With GGA-PBEsol, we obtain for ZrSiC2 in Pm a formation energy from the elements of -0.26 eV atom⁻¹.